Simulation summary

Q: What does r2SCAN-D4/SMD//B3LYP-D4 give for silicon–chlorine bond scission in SiCl3-Cl on reaction with OH⁻ under aqueous conditions (microsolvated by 3 extra waters, 1 mol/L etchant, associative route) (remark: this method missed its lab check)?
A: The relative Gibbs energy of the pre-reactive complex (25 °C, separated reactants as zero) is 31.9 kJ mol⁻¹, the ΔG at 25 °C from the separated reactants to the first transition state (Si–O bond formation with hydrogen transfer) is 51.9 kJ mol⁻¹, the Gibbs free energy of the intermediate (adduct) relative to the separated reactants at 25 °C is -89.0 kJ mol⁻¹, the Gibbs free energy of TS2 (Si–Cl bond cleavage) relative to the separated reactants at 25 °C is -85.4 kJ mol⁻¹ and the G_rel of the product complex (25 °C, reference: infinitely separated reactants) is -127.8 kJ mol⁻¹.

Q: What does r2SCAN-D4/SMD//B3LYP-D4 give for the aqueous cleavage of the Si-O bond of Si(OCH3)2(CH2OC(O)(CH2CH2CH3))-OCH3 by OH⁻ (microsolvated by 3 extra waters, 1 mol/L etchant, associative route) (remark: this method missed its lab check)?
A: The relative Gibbs energy of the pre-reactive complex (25 °C, separated reactants as zero) is 30.2 kJ mol⁻¹, the ΔG at 25 °C from the separated reactants to the first transition state (Si–O bond formation with hydrogen transfer) is 56.4 kJ mol⁻¹, the Gibbs free energy of the intermediate (adduct) relative to the separated reactants at 25 °C is 7.8 kJ mol⁻¹, the Gibbs free energy of TS2 (Si–O bond cleavage with H transfer) relative to the separated reactants at 25 °C is 26.6 kJ mol⁻¹ and the G_rel of the product complex (25 °C, reference: infinitely separated reactants) is -22.7 kJ mol⁻¹.

Q: What does ωB97M-V/C-PCM//B3LYP-D4 give for the aqueous oxidation of the Si-H bond of SiHF2-H by HO2⁻ (3 further explicit waters, etchant at 1 mol/L, multistep oxidation) (remark: this method missed its lab check)?
A: The relative Gibbs energy of the pre-reactive complex (25 °C, separated reactants as zero) is 24.4 kJ mol⁻¹, the free-energy difference at 25 °C (first intermediate, an adduct, minus separated reactants) is -63.3 kJ mol⁻¹, the second-intermediate free energy referenced to the free reactants (adduct, 25 °C) is 8.0 kJ mol⁻¹, the Gibbs energy of the third transition state relative to the separated reactants (Si-O forms and Si-O breaks, 25 °C) is 24.5 kJ/mol, the G(INT3, adduct) − G(separated reactants) at 25 °C is 0.2 kJ mol⁻¹ and the free energy of TS4 (4 hydrogen transfers) relative to the isolated reactants at 25 °C is 14.3 kJ mol⁻¹.

Task: estimate the LC-ωPBE-D3(BJ)/SMD//B3LYP-D4 result for the wet-etch step in which aqueous OH⁻ breaks the Sn-O bond of the SnO2 cluster model Sn(OH)3-OSn(OH)3 (1 M etchant, +2 explicit H2O, hydrolytic cleavage) (remark: this method missed its lab check; includes the metal's uptake of water; the metal may hold too few waters; forms with a further bridge, which can be much lower, were left out).
Answer: relative Gibbs energy of the pre-reactive complex (25 °C, separated reactants as zero) -131.2 kJ mol⁻¹, ΔG‡ (Sn–O cleavage, 25 °C, vs. separated reactants) -83.4 kJ mol⁻¹ and G_rel of the product complex (25 °C, reference: infinitely separated reactants) -95.7 kJ mol⁻¹

Task: estimate the ωB97M-V/C-PCM//B3LYP-D4 result for the aqueous cleavage of the Si-O bond of Si(CH3)3-OSiH3 (a cluster model of a low-k organosilicate) by HF with acetic acid (adduct-free direct pathway, 1 M etchant as a preformed complex, 3 added explicit waters) (remark: this method missed its lab check).
Answer: relative Gibbs energy of the pre-reactive complex (25 °C, separated reactants as zero) 38.5 kJ mol⁻¹, ΔG‡ relative to separated reactants (Si–F forming, Si–O breaking, 2 H transfers, 25 °C) 108.7 kJ mol⁻¹ and G_rel of the product complex (25 °C, reference: infinitely separated reactants) 22.2 kJ mol⁻¹

Q: What does PBE0-D3(BJ)/SMD//B3LYP-D4 give for H3O⁺-assisted HF attack on SiH2(NH2)–NHSiH3 (molecular model of hydrogen-rich SiN_x or polysilazane) in water with cleavage of the Si–N bond (associative mechanism, 3 additional explicit waters, preformed etchant complex at 1 mol/L) (remark: this method missed its lab check)?
A: The relative Gibbs energy of the pre-reactive complex (25 °C, separated reactants as zero) is -26.3 kJ mol⁻¹, the free-energy difference at 25 °C (first intermediate, an adduct, minus separated reactants) is -26.9 kJ mol⁻¹, the ΔG‡ of TS2 (4 H transfers) measured from the separated reactants at 25 °C is -13.5 kJ mol⁻¹, the second-intermediate free energy referenced to the free reactants (adduct, 25 °C) is -57.5 kJ mol⁻¹, the Gibbs free energy of TS3 (Si–F bond formation with H transfer) relative to the separated reactants at 25 °C is -31.6 kJ mol⁻¹ and the G(INT3, adduct) − G(separated reactants) at 25 °C is -68.7 kJ mol⁻¹.

Task: estimate the ωB97M-V/C-PCM//B3LYP-D4 result for aqueous-phase scission of the indium–phosphorus bond in In(OH)2(H2O)-PH2 (a molecular model for InP) by HBr (with 3 extra waters treated explicitly, 1 mol L⁻¹ preassembled etchant, metal first coordinates the incoming group) (remark: this method missed its lab check; includes the metal's uptake of water; the metal may hold too few waters).
Answer: relative Gibbs energy of the pre-reactive complex (25 °C, separated reactants as zero) -69.0 kJ mol⁻¹, Gibbs free energy of the first transition state (In-Br bond formation) relative to the separated reactants at 25 °C -55.3 kJ mol⁻¹, G(intermediate) − G(separated reactants) at 25 °C (bond intact, new non-aqua ligand on the metal) -77.7 kJ mol⁻¹, Gibbs energy of the second transition state relative to the separated reactants (In-O forms, In-P breaks and H transfer, 25 °C) 57.2 kJ/mol and G_rel of the product complex (25 °C, reference: infinitely separated reactants) -55.1 kJ mol⁻¹

Task: estimate the ωB97M-V/C-PCM//B3LYP-D4 result for the oxidative attack of H2O2 on the Si–Si bond of Si(SiH3)2(OH)–SiH3 (a cluster representing silicon) in water (6 extra explicit H2O, [etchant] = 1 M, multistep oxidation pathway) (remark: this method missed its lab check).
Answer: relative Gibbs energy of the pre-reactive complex (25 °C, separated reactants as zero) 22.2 kJ mol⁻¹, free energy of TS1 with respect to the isolated reactants at 25 °C (Si–O formation with 2 H transfers) 88.3 kJ mol⁻¹, Gibbs free energy of the intermediate (adduct) relative to the separated reactants at 25 °C 91.3 kJ mol⁻¹, ΔG‡ of TS2 measured from the separated reactants at 25 °C (Si–O formation with Si–Si and O–O scission and 2 H transfers) 94.7 kJ mol⁻¹ and G_rel of the product complex (25 °C, reference: infinitely separated reactants) -498.9 kJ mol⁻¹

Q: What does ωB97M-V/C-PCM//B3LYP-D4 give for the breaking of the Si-N bond by F⁻(aq) in silicon nitride modeled as the cluster Si(OH)2F-NHSiH3 (microsolvated by 3 extra waters, 1 mol/L etchant, associative route) (remark: this method missed its lab check)?
A: The relative Gibbs energy of the pre-reactive complex (25 °C, separated reactants as zero) is 6.7 kJ mol⁻¹, the Gibbs free energy of the first transition state (Si-F bond formation) relative to the separated reactants at 25 °C is 20.8 kJ mol⁻¹, the free-energy difference at 25 °C (first intermediate, an adduct, minus separated reactants) is -6.1 kJ mol⁻¹, the ΔG(separated reactants → TS2) at 25 °C (H transfer) is 52.6 kJ mol⁻¹, the second-intermediate free energy referenced to the free reactants (adduct, 25 °C) is 43.7 kJ mol⁻¹ and the G(INT3, adduct) − G(separated reactants) at 25 °C is 30.9 kJ mol⁻¹.

Q: What does ωB97M-V/SMD//B3LYP-D4 give for Si–Si bond cleavage in the silicon cluster model SiH3-SiH3 by HF2⁻ in aqueous solution (microsolvated by 3 extra waters, 1 mol/L etchant, associative route) (remark: this method missed its lab check)?
A: The relative Gibbs energy of the pre-reactive complex (25 °C, separated reactants as zero) is 27.3 kJ mol⁻¹, the free energy of TS1 with respect to the isolated reactants at 25 °C (Si–F formation with 2 H transfers) is 67.6 kJ mol⁻¹, the free-energy difference at 25 °C (first intermediate, an adduct, minus separated reactants) is 59.1 kJ mol⁻¹, the free energy of intermediate 2, with the bond cleaved and a new group on the centre, relative to the isolated reactants at 25 °C is 88.8 kJ mol⁻¹, the G(Int3) − G(separated reactants) at 25 °C (Int3: bond cleaved, new group on the centre) is 86.6 kJ mol⁻¹ and the G_rel of the product complex (25 °C, reference: infinitely separated reactants) is -82.7 kJ mol⁻¹.

Q: What does ωB97M-V/SMD//B3LYP-D4 give for oxidative attack by aqueous Br2 on the Ge–H bond of the Ge model cluster GeH(GeH3)2-H (3 further explicit waters, etchant at 1 mol/L) (remark: this method missed its lab check)?
A: The relative Gibbs energy of the pre-reactive complex (25 °C, separated reactants as zero) is 53.9 kJ mol⁻¹ and the G_rel of the product complex (25 °C, reference: infinitely separated reactants) is -200.7 kJ mol⁻¹.

Q: What does r2SCAN-D4/SMD//B3LYP-D4 give for the aqueous cleavage of the Hf-O bond of Hf(OH)3-OTi(OH)3 (a cluster model of doped or mixed HfO2) by F⁻ (3 added explicit waters, c(etchant) = 1 mol/L, via initial addition of the new group to the metal) (remark: this method missed its lab check; includes the metal's uptake of water; the metal may hold too few waters; forms with a further bridge, which can be much lower, were left out)?
A: The relative Gibbs energy of the pre-reactive complex (25 °C, separated reactants as zero) is -59.8 kJ mol⁻¹, the Gibbs free energy of the first transition state (Hf-F bond formation) relative to the separated reactants at 25 °C is -15.8 kJ mol⁻¹, the G_rel of the 1st intermediate (intact bond, new metal-bound group other than H2O, T = 25 °C, referenced to separated reactants) is -77.1 kJ mol⁻¹, the ΔG(separated reactants → TS2) at 25 °C (H transfer) is -35.4 kJ mol⁻¹, the G_rel of intermediate 2 after coordination of a new non-water ligand to the metal and before bond cleavage (25 °C, reference: separated reactants) is -56.2 kJ mol⁻¹ and the ΔG‡ for Hf-O bond cleavage via TS3 measured from the separated reactants at 25 °C is -21.6 kJ mol⁻¹.

Task: estimate the LC-ωPBE-D3(BJ)/SMD//B3LYP-D4 result for the aqueous cleavage of the Si-Sb bond of SiH2(OH)-SbH2 (a cluster model of antimony-doped silicon) by HF (microsolvated by 3 extra waters, 1 mol/L etchant, associative route) (remark: this method missed its lab check).
Answer: relative Gibbs energy of the pre-reactive complex (25 °C, separated reactants as zero) 20.5 kJ mol⁻¹, free energy of TS1 with respect to the isolated reactants at 25 °C (Si–F formation with 2 H transfers) 52.6 kJ mol⁻¹, free-energy difference at 25 °C (first intermediate, an adduct, minus separated reactants) 53.3 kJ mol⁻¹, free energy of intermediate 2, with the bond cleaved and a new group on the centre, relative to the isolated reactants at 25 °C 41.4 kJ mol⁻¹ and G_rel of the product complex (25 °C, reference: infinitely separated reactants) -64.9 kJ mol⁻¹

Task: estimate the r2SCAN-D4/SMD//B3LYP-D4 result for the aqueous cleavage of the Si-O bond of Si(C3H7)(OH)2-OSiH3 (a cluster model of a low-k film or a silane's monolayer) by HF2⁻ (microsolvated by 3 extra waters, 1 mol/L etchant, associative route) (remark: this method missed its lab check).
Answer: relative Gibbs energy of the pre-reactive complex (25 °C, separated reactants as zero) 7.8 kJ mol⁻¹, Gibbs free energy of the first transition state (Si-F bond formation) relative to the separated reactants at 25 °C 55.0 kJ mol⁻¹, Gibbs free energy of the intermediate (adduct) relative to the separated reactants at 25 °C 42.5 kJ mol⁻¹, Gibbs free energy of TS2 (Si–O bond cleavage with H transfer) relative to the separated reactants at 25 °C 52.4 kJ mol⁻¹ and G_rel of the product complex (25 °C, reference: infinitely separated reactants) 9.4 kJ mol⁻¹

Q: What does r2SCAN-D4/SMD//B3LYP-D4 give for the aqueous-phase attack of the OH⁻ ion that cleaves the Si–N bond of Si(NHSiH3)2(OH)-NHSiH3 (a cluster representing silicon nitride) (microsolvated by 3 extra waters, 1 mol/L etchant, associative route) (remark: this method missed its lab check)?
A: The relative Gibbs energy of the pre-reactive complex (25 °C, separated reactants as zero) is -13.0 kJ mol⁻¹, the Gibbs free energy of the first transition state (Si-O bond formation) relative to the separated reactants at 25 °C is 42.9 kJ mol⁻¹, the free-energy difference at 25 °C (first intermediate, an adduct, minus separated reactants) is 19.6 kJ mol⁻¹, the ΔG(separated reactants → TS2) at 25 °C (H transfer) is 39.6 kJ mol⁻¹, the second-intermediate free energy referenced to the free reactants (adduct, 25 °C) is 42.5 kJ mol⁻¹ and the G_rel of the product complex (25 °C, reference: infinitely separated reactants) is -43.2 kJ mol⁻¹.

Task: estimate the ωB97M-V/C-PCM//B3LYP-D4 result for the aqueous cleavage of the Ge-H bond of GeH(GeH3)2-H (a cluster model of germanium) by water (4 further explicit waters, in pure water, direct path with no adduct) (remark: this method missed its lab check).
Answer: relative Gibbs energy of the pre-reactive complex (25 °C, separated reactants as zero) 43.8 kJ mol⁻¹, free energy barrier measured from the isolated reactants at 25 °C for forming Ge–O and breaking Ge–H with 5 H transfers 205.6 kJ mol⁻¹ and G_rel of the product complex (25 °C, reference: infinitely separated reactants) 40.7 kJ mol⁻¹

Task: estimate the LC-ωPBE-D3(BJ)/SMD//B3LYP-D4 result for the aqueous cleavage of the Ti-N bond of Ti(OH)3-NHTi(OH)3 (a cluster model of the oxidised surface of a nitride of Ti) by HF with H3O⁺ (3 further explicit waters, etchant at 1 mol/L, its parts already together, a path on which the metal first binds the new group) (remark: this method missed its lab check; includes the metal's uptake of water; the metal may hold too few waters; forms with a further bridge, which can be much lower, were left out).
Answer: relative Gibbs energy of the pre-reactive complex (25 °C, separated reactants as zero) -50.6 kJ mol⁻¹, Gibbs free energy of the first transition state (Ti-F bond formation) relative to the separated reactants at 25 °C -33.2 kJ mol⁻¹, G(intermediate) − G(separated reactants) at 25 °C (bond intact, new non-aqua ligand on the metal) -85.9 kJ mol⁻¹, Gibbs free energy of TS2 (Ti–N bond cleavage) relative to the separated reactants at 25 °C -58.5 kJ mol⁻¹ and G_rel of the product complex (25 °C, reference: infinitely separated reactants) -143.1 kJ mol⁻¹

Q: What does PBE0-D3(BJ)/SMD//B3LYP-D4 give for aqueous acid attack by H3O⁺ on cluster-modeled Ga2O3 (GaF2(H2O)-OGa(OH)2(H2O)) with hydrolytic Ga-O bond rupture (1 M etchant, +3 explicit H2O, hydrolytic cleavage) (remark: this method missed its lab check; includes the metal's uptake of water; the metal may hold too few waters; forms with a further bridge, which can be much lower, were left out)?
A: The relative Gibbs energy of the pre-reactive complex (25 °C, separated reactants as zero) is -14.6 kJ mol⁻¹, the ΔG‡ (Ga–O cleavage, 25 °C, vs. separated reactants) is 17.4 kJ mol⁻¹ and the G_rel of the product complex (25 °C, reference: infinitely separated reactants) is -3.5 kJ mol⁻¹.

Task: estimate the ωB97M-V/SMD//B3LYP-D4 result for the aqueous cleavage of the Zn-O bond of Zn(OH)(H2O)2-OGa(OH)2(H2O) (a cluster model of an oxide of In, Ga, Zn or Sn, such as IGZO or ITO) by HF with H3O⁺ (with 3 extra waters treated explicitly, 1 mol L⁻¹ preassembled etchant, metal first coordinates the incoming group) (remark: this method missed its lab check; includes the metal's uptake of water; the metal may hold too few waters; forms with a further bridge, which can be much lower, were left out).
Answer: relative Gibbs energy of the pre-reactive complex (25 °C, separated reactants as zero) -74.2 kJ mol⁻¹, Gibbs free energy of the first transition state (Zn-F bond formation) relative to the separated reactants at 25 °C -47.7 kJ mol⁻¹, G(intermediate) − G(separated reactants) at 25 °C (bond intact, new non-aqua ligand on the metal) -75.2 kJ mol⁻¹, Gibbs free energy of TS2 (Zn–O bond cleavage) relative to the separated reactants at 25 °C -60.1 kJ mol⁻¹ and G_rel of the product complex (25 °C, reference: infinitely separated reactants) -69.6 kJ mol⁻¹

Task: estimate the PBE0-D3(BJ)/SMD//B3LYP-D4 result for the oxidation of the Ge–Si bond in the SiGe cluster model GeHF2-SiH3 by HO2⁻ in water (3 extra explicit H2O, [etchant] = 1 M, multistep oxidation pathway) (remark: this method missed its lab check).
Answer: relative Gibbs energy of the pre-reactive complex (25 °C, separated reactants as zero) 19.0 kJ mol⁻¹, free-energy difference at 25 °C (first intermediate, an adduct, minus separated reactants) -24.3 kJ mol⁻¹, Gibbs energy of the second transition state relative to the separated reactants (Si-O forms, Ge-Si breaks and Ge-O breaks, 25 °C) 19.2 kJ/mol, second-intermediate free energy ΔG measured from the separate reactants at 25 °C (bond ruptured, nothing bound in its place) -39.5 kJ mol⁻¹, Gibbs energy of the third transition state relative to the separated reactants (Ge-O forms and O-O breaks, 25 °C) 0.1 kJ/mol and G_rel of the product complex (25 °C, reference: infinitely separated reactants) -483.6 kJ mol⁻¹

Task: estimate the ωB97M-V/SMD//B3LYP-D4 result for Ge-H cleavage in GeH(GeH3)2-H by F⁻ (Ge cluster model, aqueous) (adduct-free direct pathway, 1 M etchant, 4 added explicit waters) (remark: this method missed its lab check).
Answer: relative Gibbs energy of the pre-reactive complex (25 °C, separated reactants as zero) 31.0 kJ mol⁻¹, ΔG(separated reactants → TS) at 25 °C for Ge–H rupture accompanied by Ge–F formation and H transfer 170.9 kJ mol⁻¹ and G_rel of the product complex (25 °C, reference: infinitely separated reactants) 48.0 kJ mol⁻¹

Task: estimate the ωB97M-V/SMD//B3LYP-D4 result for the aqueous cleavage of the Ga-N bond of [Ga(OH)3-NH2]⁻ (a cluster model of GaN in an alkali) by water (extra explicit H2O: 3, medium: pure water, reaction: hydrolysis) (remark: this method missed its lab check; includes the metal's uptake of water; the metal may hold too few waters).
Answer: relative Gibbs energy of the pre-reactive complex (25 °C, separated reactants as zero) -33.1 kJ mol⁻¹, ΔG‡ (Ga–N cleavage, 25 °C, vs. separated reactants) -28.1 kJ mol⁻¹ and G_rel of the product complex (25 °C, reference: infinitely separated reactants) -39.5 kJ mol⁻¹

Q: What does LC-ωPBE-D3(BJ)/SMD//B3LYP-D4 give for the aqueous reaction PH(O)(OCH2CH3)-OCH2CH3 + H3O⁺ (acid hydrolysis of the P-O bond) (microsolvated by 3 extra waters, 1 mol/L etchant, associative route) (remark: this method missed its lab check; probably too high, as the hydronium must stay beside the bond)?
A: The relative Gibbs energy of the pre-reactive complex (25 °C, separated reactants as zero) is 23.0 kJ mol⁻¹, the Gibbs free energy of the first transition state (P-O bond formation) relative to the separated reactants at 25 °C is 125.6 kJ mol⁻¹, the free-energy difference at 25 °C (first intermediate, an adduct, minus separated reactants) is 97.8 kJ mol⁻¹, the ΔG(separated reactants → TS2) at 25 °C (H transfer) is 100.0 kJ mol⁻¹ and the second-intermediate free energy referenced to the free reactants (adduct, 25 °C) is 101.8 kJ mol⁻¹.

Task: estimate the PBE0-D3(BJ)/SMD//B3LYP-D4 result for the wet-etch step in which aqueous OH⁻ breaks the Ge-Sn bond of the GeSn cluster model GeF3-SnH3 (microsolvated by 3 extra waters, 1 mol/L etchant, associative route) (remark: this method missed its lab check).
Answer: relative Gibbs energy of the pre-reactive complex (25 °C, separated reactants as zero) 36.2 kJ mol⁻¹, free-energy difference at 25 °C (first intermediate, an adduct, minus separated reactants) -46.9 kJ mol⁻¹, Gibbs energy of the second transition state relative to the separated reactants (Ge-O forms and Ge-Sn breaks, 25 °C) 53.4 kJ/mol, free energy of intermediate 2, with the bond cleaved and a new group on the centre, relative to the isolated reactants at 25 °C 37.8 kJ mol⁻¹, ΔG(TS3, H transfer) vs. separated reactants at 25 °C 41.3 kJ mol⁻¹ and G(Int3) − G(separated reactants) at 25 °C (Int3: bond cleaved, new group on the centre) 41.2 kJ mol⁻¹

Q: What does r2SCAN-D4/SMD//B3LYP-D4 give for the aqueous cleavage of the Sn-O bond of Sn(OH)3-OGa(OH)2(H2O) (a cluster model of an oxide of In, Ga, Zn or Sn, such as IGZO or ITO) by water (extra explicit H2O: 3, medium: pure water, reaction: hydrolysis) (remark: this method missed its lab check; includes the metal's uptake of water; the metal may hold too few waters; forms with a further bridge, which can be much lower, were left out)?
A: The relative Gibbs energy of the pre-reactive complex (25 °C, separated reactants as zero) is -74.7 kJ mol⁻¹, the ΔG‡ (Sn–O cleavage, 25 °C, vs. separated reactants) is -31.2 kJ mol⁻¹ and the G_rel of the product complex (25 °C, reference: infinitely separated reactants) is -46.2 kJ mol⁻¹.

Q: What does ωB97M-V/C-PCM//B3LYP-D4 give for the H2SO4-facilitated splitting of the Si–N linkage of Si(NH2)3-N(SiH3)2 (a molecular model of silicon nitride) by water in aqueous media (associative mechanism, 3 additional explicit waters, preformed etchant complex at 1 mol/L) (remark: this method missed its lab check)?
A: The relative Gibbs energy of the pre-reactive complex (25 °C, separated reactants as zero) is -19.3 kJ mol⁻¹, the Gibbs free energy of the first transition state (Si-O bond formation) relative to the separated reactants at 25 °C is -12.8 kJ mol⁻¹, the free-energy difference at 25 °C (first intermediate, an adduct, minus separated reactants) is -26.7 kJ mol⁻¹, the second-intermediate free energy referenced to the free reactants (adduct, 25 °C) is -96.0 kJ mol⁻¹, the ΔG(TS3, H transfer) vs. separated reactants at 25 °C is -38.4 kJ mol⁻¹ and the G(INT3, adduct) − G(separated reactants) at 25 °C is -38.8 kJ mol⁻¹.

Q: What does ωB97M-V/SMD//B3LYP-D4 give for the aqueous cleavage of the Si-O bond of Si(CH3)(OH)2-OSiH3 (a cluster model of a low-k organosilicate) by H3PO4 with H3O⁺ (3 further explicit waters, etchant at 1 mol/L, its parts already together, associative path) (remark: this method missed its lab check)?
A: The relative Gibbs energy of the pre-reactive complex (25 °C, separated reactants as zero) is 13.4 kJ mol⁻¹, the ΔG at 25 °C from the separated reactants to the first transition state (Si–O bond formation with hydrogen transfer) is 73.6 kJ mol⁻¹, the Gibbs free energy of the intermediate (adduct) relative to the separated reactants at 25 °C is 69.5 kJ mol⁻¹, the Gibbs free energy of TS2 (Si–O bond cleavage with H transfer) relative to the separated reactants at 25 °C is 75.3 kJ mol⁻¹ and the G_rel of the product complex (25 °C, reference: infinitely separated reactants) is 32.5 kJ mol⁻¹.

Task: estimate the PBE0-D3(BJ)/SMD//B3LYP-D4 result for the aqueous cleavage of the Si-O bond of Si(CH2SiH3)(OH)2-OSiH3 (a cluster model of a low-k film or a silane's monolayer) by HF with H3O⁺ (associative mechanism, 3 additional explicit waters, preformed etchant complex at 1 mol/L) (remark: this method missed its lab check).
Answer: relative Gibbs energy of the pre-reactive complex (25 °C, separated reactants as zero) 12.7 kJ mol⁻¹, free energy of TS1 with respect to the isolated reactants at 25 °C (Si–F formation with 3 H transfers) 78.0 kJ mol⁻¹, free-energy difference at 25 °C (first intermediate, an adduct, minus separated reactants) 36.7 kJ mol⁻¹, second-intermediate free energy referenced to the free reactants (adduct, 25 °C) 29.5 kJ mol⁻¹, ΔG(TS3, H transfer) vs. separated reactants at 25 °C 51.3 kJ mol⁻¹ and G(INT3, adduct) − G(separated reactants) at 25 °C 48.5 kJ mol⁻¹

Q: What does r2SCAN-D4/SMD//B3LYP-D4 give for the aqueous cleavage of the Si-Br bond of SiH(SiH3)2-Br (a cluster model of silicon after a halogen's etch) by F⁻ (3 further explicit waters, etchant at 1 mol/L, associative path) (remark: this method missed its lab check)?
A: The relative Gibbs energy of the pre-reactive complex (25 °C, separated reactants as zero) is 31.0 kJ mol⁻¹, the Gibbs free energy of the intermediate (adduct) relative to the separated reactants at 25 °C is -36.6 kJ mol⁻¹ and the G_rel of the product complex (25 °C, reference: infinitely separated reactants) is -44.5 kJ mol⁻¹.

Task: estimate the DLPNO-CCSD(T)/CBS//B3LYP-D4 plus ωB97M-V/SMD solvation result for the aqueous cleavage of the Si-O bond of Si(OH)3-OH by HF (no further explicit waters, etchant at 1 mol/L, associative path) (remark: this method missed its lab check).
Answer: relative Gibbs energy of the pre-reactive complex (25 °C, separated reactants as zero) 8.5 kJ mol⁻¹, ΔG at 25 °C from the separated reactants to the first transition state (Si–F bond formation with hydrogen transfer) 105.5 kJ mol⁻¹, Gibbs free energy of the intermediate (adduct) relative to the separated reactants at 25 °C 7.3 kJ mol⁻¹ and G_rel of the product complex (25 °C, reference: infinitely separated reactants) -31.0 kJ mol⁻¹

Task: estimate the LC-ωPBE-D3(BJ)/SMD//B3LYP-D4 result for the aqueous cleavage of the Si-Si bond of SiH(NH2)2-SiH3 (a cluster model of silicon-rich nitride) by OH⁻ (3 further explicit waters, etchant at 1 mol/L, associative path) (remark: this method missed its lab check).
Answer: relative Gibbs energy of the pre-reactive complex (25 °C, separated reactants as zero) 37.6 kJ mol⁻¹, Gibbs free energy of the first transition state (Si-O bond formation) relative to the separated reactants at 25 °C 49.3 kJ mol⁻¹, free-energy difference at 25 °C (first intermediate, an adduct, minus separated reactants) 28.0 kJ mol⁻¹, Gibbs free energy of TS2 (Si–Si bond cleavage) relative to the separated reactants at 25 °C 44.8 kJ mol⁻¹, free energy of intermediate 2, with the bond cleaved and a new group on the centre, relative to the isolated reactants at 25 °C 8.1 kJ mol⁻¹ and ΔG(TS3, H transfer) vs. separated reactants at 25 °C 14.0 kJ mol⁻¹

Task: estimate the PBE0-D3(BJ)/SMD//B3LYP-D4 result for aqueous-phase scission of the germanium–silicon bond in Ge(SiH3)2(OH)-SiH3 (a molecular model for SiGe) by HF (adduct-free direct pathway, 1 M etchant, 3 added explicit waters) (remark: this method missed its lab check).
Answer: relative Gibbs energy of the pre-reactive complex (25 °C, separated reactants as zero) 13.6 kJ mol⁻¹, ΔG‡ relative to separated reactants (Ge–F forming, Ge–Si breaking, 2 H transfers, 25 °C) 156.0 kJ mol⁻¹ and G_rel of the product complex (25 °C, reference: infinitely separated reactants) 10.0 kJ mol⁻¹